Computed values

fcc Ar [Fm-3m] (+1.6% biaxial strain in the (111) plane) was studied in HSE06+D3, where its theoretical band gap equals 10.16 eV. Experimentally, unstrained Ar (fcc, Fm-3m) has a band gap of 14.2 eV.